First-principles data

Task: estimate the r²SCAN, from the optical spectrum result for Fe3Co in P4/mmm.
Answer: intraband plasma energy ħω_p 6.32 eV

Task: estimate the r²SCAN+rVV10, from the optical spectrum result for LiPdSn in P4/nmm (wavelength: 633, thickness: 10).
Answer: intraband plasma energy ħω_p 5.47 eV

Task: estimate the r²SCAN, from the optical spectrum result for Nb2MnB2 in P4/mbm.
Answer: intraband plasma energy ħω_p 2.68 eV

Task: estimate the r²SCAN, from the optical spectrum result for Ti2Nb5Mo4 in C2/m.
Answer: intraband plasma energy ħω_p 5.43 eV

Q: What does r²SCAN+rVV10, from the optical spectrum give for ScHf2N3 in P-3m1?
A: The intraband plasma energy ħω_p is 7.13 eV.

Q: What does r²SCAN, from the optical spectrum give for CrHf4N5 in R-3m?
A: The intraband plasma energy ħω_p is 6.77 eV.

Q: What does r²SCAN, from the optical spectrum give for Y2In2Te in R-3m?
A: The intraband plasma energy ħω_p is 4.13 eV.

Q: What does r²SCAN, from the optical spectrum give for MgNbPd6 in Fm-3m?
A: The intraband plasma energy ħω_p is 4.06 eV.

Q: What does r²SCAN, from the optical spectrum give for TmMgGa in P-62m?
A: The intraband plasma energy ħω_p is 1.79 eV.

Task: estimate the r²SCAN, from the optical spectrum result for AcHf2N3 in Immm.
Answer: intraband plasma energy ħω_p 3.14 eV

Q: What does r²SCAN, from the optical spectrum give for TaNb3C4 in Cmmm?
A: The intraband plasma energy ħω_p is 7.08 eV.

Q: What does r²SCAN+rVV10, from the optical spectrum give for La4SnBi2 in I-42d?
A: The intraband plasma energy ħω_p is 1.51 eV.